B3LYP-D4/C-PCM with no outer waters run on aqueous species GeCl(OH)4⁻, trigonal-bipyramidal geometry, singlet state finished: bond length from Ge to Cl = 2.622 Å, shortest bond length from Ge to hydroxide = 1.796 Å, longest bond length from Ge to hydroxide = 1.827 Å